Within r²SCAN, a defect pair of a Hf-on-Al substitution and the O self-interstitial (Hf_Al–O_i) in sapphire (Al2O3) (charge state -1) is found to have an O Bader charge averaged over 3 atoms of the type with the lower signed value among 2 types 2.8 Å from the defect center of -1.66 e, an O QTAIM charge (single atom, 2.8 Å from the defect centre, higher-valued of 2 site types there) of -1.59 e, a Bader charge of one O atom 2.9 Å from the defect center (lower value of the 2 types at that distance) of -1.68 e, an O QTAIM charge (single atom, 2.9 Å from the defect centre, higher-valued of 2 site types there) of -1.60 e, a Bader charge of one O atom 3.2 Å from the defect center (lower value of the 2 types at that distance) of -1.67 e and an O QTAIM charge (single atom, 3.2 Å from the defect centre, higher-valued of 2 site types there) of -1.61 e. The etch step (*O)3SiF + CF2(g) → (*O)2SiF-CF2-*O (CF2 inserting into the Si-O back bond) on amorphous SiO2 with a surface OH density of 4.1 nm⁻² (site Si initially bonded to F (1.58 Å), O (1.60 Å), O (1.61 Å) and O (1.63 Å), breaking the 1.60 Å bond, 1.45 nm² cell) was studied in rev-vdW-DF2//r²SCAN+rVV10 (remark: r2SCAN+rVV10 missed its lab check on barriers; one patch of a glass that a learned potential made; one site of one small amorphous model; the reference surface relaxed to a lower form; the surface is metastable, as it has a lower form), where its forward barrier from the adsorbed state equals 0.50 eV, its ΔE‡ measured from the separated reactants equals 0.36 eV, its reverse barrier equals 0.81 eV and its effective activation energy Ea,eff (greatest rise from any state to any later state) equals 0.50 eV. K migration by the vacancy mechanism in Ni2Al3 in P-3m1 (on Ni's site, paired with a vacancy of Ni) was studied in r²SCAN, where its magnetic moment of K at the transition state equals 0 μ_B, its saddle-point relaxation volume equals 16.7 Å^3, its minimum K-Al distance at the transition state equals 2.71 Å and its minimum K-Ni distance at the transition state equals 2.82 Å. Within r²SCAN, an O vacancy holding one H (charge -1; with two electrons trapped on metals) in a-InZnO (In:Zn = 1:5) (remark: not checked against measurements; a learned potential made the glass; with the core hole its sign may differ; most sites may ionize in a larger cell; some sites include a lasting rearrangement of the glass; most sites are probably less stable than at charge +1) is found to have a 1σ spread of the initial-state O 1s core-level shift over 19 defect sites, each averaged over all O within 4 Å of the defect, referenced to the same atoms without the defect of 0.07 eV.